Simulation summary

TiN (100), bare, bis(ethylcyclopentadienyl)ruthenium adsorbed on a full inhibitor layer of benzenethiol (bound by PhSH → C6H5S* + ½ H2; 2.8 per nm²), 1.78 nm² cell by r2SCAN+rVV10 => shortest distance from the molecule's H to an inhibitor's C 2.63 Å, precursor Ru height above the top non-hydrogen atom of the undisturbed layer 1.6 Å, adsorbate net charge from Bader analysis -0.01 e
a-Ta2O5 (4.7 OH/nm²), tricarbonyl(trimethylenemethane)ruthenium adsorbed on a full inhibitor layer of acetic acid (bound by AcOH + OH* → C2H3O2* + H2O; 3.9 per nm²), 1.27 nm² cell by r2SCAN+rVV10 (remark: one patch of a glass that a learned potential made; the slab has a lower form) => shortest distance from the molecule's H to an inhibitor's C 2.47 Å, precursor Ru height above the top non-hydrogen atom of the undisturbed layer -1.0 Å, adsorbate net charge from Bader analysis 0.01 e
a-Si3N4 surface bearing 4.3 NH2 groups and 4.3 NH groups per nm², tricarbonyl(trimethylenemethane)ruthenium adsorbed on a full inhibitor layer of benzoic acid (bound by PhCOOH + NH2* → C7H5O2* + NH3; 4.3 per nm²), less one molecule per cell,, 1.16 nm² cell by r2SCAN+rVV10 (remark: one patch of a glass that a learned potential made; the slab has a lower form) => shortest distance from the molecule's H to an inhibitor's C 2.84 Å, precursor Ru height above the top non-hydrogen atom of the undisturbed layer 1.2 Å, adsorbate net charge from Bader analysis -0.03 e
a-TiO2 (4.1 OH/nm²), bis(ethylcyclopentadienyl)ruthenium adsorbed on a full inhibitor layer of 3-hexyne (bound by hexyne + H* → C6H11*; 2.7 per nm²), less one molecule per cell,, 1.46 nm² cell by r2SCAN+rVV10 (remark: one patch of a glass that a learned potential made) => shortest distance from the molecule's H to an inhibitor's C 2.54 Å, precursor Ru height above the top non-hydrogen atom of the undisturbed layer 0.0 Å, adsorbate net charge from Bader analysis 0.02 e